Computed values

Crystal; Symmetry; System; Functional; Remark; N↑ − N↓ in the atom's Voronoi cell [electrons]
4H-silicon carbide; No. 186; titanium–vacancy complex (Ti_Si–Va_Si), 4H polytype, charge -2, spin 1, on the hexagonal site of Si and the quasi-cubic site of Si, about Cs symmetry, nucleus: C with 3 Si at 1.84 Å, 3.33 Å from the atom with the most spin; r²SCAN on HSE06 geometries; -; 0.526
Si (silicon); -; germanium–vacancy pair (Ge_Si–Va_Si), charge +1, spin 1/2, about Cs symmetry, nucleus: Si with 4 Si at 2.35 to 2.36 Å, 3.84 Å from the atom with the most spin, mean of 2 alike; r²SCAN on HSE06 geometries; sensitive to the k-mesh; 0.036
beta-silicon nitride; No. 176; titanium in an interstitial position, charge 0, spin 1, about Ci symmetry, nucleus: Si with 4 N at 1.73 to 1.74 Å, 3.47 Å from the atom with the most spin, mean of 2 alike, the lower in isotropic coupling's size of 2 such; PBEsol on HSE06 geometries; this charge is never the stable one; 0.003
alpha-quartz SiO2; P3221; B on Si's site next to interstitial Cu, charge +1, spin 1/2, about C1 symmetry, nucleus: Si with 4 O at 1.60 to 1.66 Å, 3.4 Å from the atom with the most spin; DD-PBE0 on HSE06 geometries; -; 0.002
monoclinic HfO2; P21/c; N on O's site, charge +2, spin 1/2, on the O site with 3 Hf at a mean 2.08 Å, about C1 symmetry, nucleus: Hf with 7 O at 2.05 to 2.27 Å, 3.1 Å from the atom with the most spin; PBEsol on HSE06 geometries; -; 0.007
monoclinic zirconium oxide; No. 14; zirconium self-interstitial, charge +3, spin 1/2, about C1 symmetry, nucleus: Zr with 7 O at 2.03 to 2.38 Å and 1 Zr at 2.57 Å, part of the defect and with the most spin; DD-PBE0 on HSE06 geometries; -; 0.366
rutile (titania); -; iron substitutional on titanium, charge +1, spin 3/2, about C2v symmetry, nucleus: Fe with 6 O at 1.77 to 2.04 Å, part of the defect and with the most spin; DD-PBE0 on HSE06 geometries; "this charge is never the stable one; the ground state is unsure"; 2.542
cassiterite (stannic oxide); -; vacant tin site, charge -2, spin 1, about Ci symmetry, nucleus: Sn with 6 O at 1.93 to 2.12 Å, 2.1 Å from the atom with the most spin, mean of 2 alike; PBEsol on HSE06 geometries; this charge is never the stable one; -0.006